We ran LAK on Cd7 Hg1 Se8 (#156) and found that its effective mass of electrons is 0.10 m_e.
When Al1 B1 N2 (#160) (-1% equibiaxial strain in (0001)) is calculated with r²SCAN, the effective mass of electrons is 0.42 m_e.
We ran PW91 on Li2 O6 Sb1 Ta1 (#146) and found that its effective mass of electrons is 0.69 m_e.
We ran GGA-PBE on Al2 Ga1 In1 Sb4 (#25) (3 GPa) and found that its effective mass of electrons is 0.12 m_e.
We ran PBE+D3(BJ) on Al4 S1 Se3 (#156) and found that its effective mass of electrons is 0.76 m_e.
When Ga2S3 (R-3c) is calculated with GGA-PBEsol, the effective mass of electrons is 0.07 m_e.
We ran GGA-PBE on GeSi2O6 (C222) (at 3 GPa) and found that its effective mass of electrons is 0.55 m_e.
We ran PBE+D3(BJ) on W3MoS4Se4 (P3m1) (-1.2% uniaxial strain along [1-100]) (remark: doubtful) and found that its effective mass of electrons is 0.54 m_e.